First-principles data

Task: estimate the r²SCAN+U and HSE06 result for double perovskite Sc2MnNiO6.
Answer: static dielectric constant κ 20.2